Crystal & Symmetry & System & Functional & Remark & Principal ⁶⁹Ga hyperfine value (smallest in size) [MHz] & Principal ⁶⁹Ga hyperfine value (middle in size) [MHz] & Principal ⁶⁹Ga hyperfine value (largest in size) [MHz] \\
\hline
wurtzite GaN & P63mc & Mn on Ga's site next to a vacancy of Ga, charge +2, spin 5/2, about Cs symmetry, nucleus: Ga with 4 N at 1.93 to 1.94 Å, 4.53 Å from the atom with the most spin, mean of 2 alike & HSE06 & a state with opposed spins is lower; the ground state is unsure; the isotropic part lacks core polarization & -20.9 & -21.1 & -21.5 \\